Computed values

formula & space group & case & functional & V/N [Å^3/atom] \\
\hline
Nb2 O6 Pb1 Sr1 & #123 & +2.4% equibiaxial strain in (001) & DFT (r2SCAN) & 13.7 \\